Re2SSe3 in P-3m1 by rVV10 (remark: without LO-TO splitting) → maximum zone-center phonon frequency (no LO-TO splitting) 320 1/cm